{"formula": "Ge7Si", "sg": "P-4m2, tetragonal", "case": "(001) biaxial strain, ε = -0.8%", "xc": "Tersoff (force field)", "elastic strain energy [meV per atom]": 1.388, "half-trace of the in-plane stress tensor (compression negative) [GPa]": -1.263}